Computed values

| formula | symmetry | system | method | remark | hole mass (harmonic mean over directions) [m_e] | energy relative to the unstrained cell [meV/atom] | shear stress [GPa] |
|---|---|---|---|---|---|---|---|
| trigonal ordered WS₁.₇₅Se₀.₂₅ | P3m1 | shear strain of +5.4% between the [11̄00] and [0001] directions | GFN1-xTB (tight binding) | doubtful: this method may have relaxed the cell to another structure than the given one | 0.734 | 0.820 | -0.280 |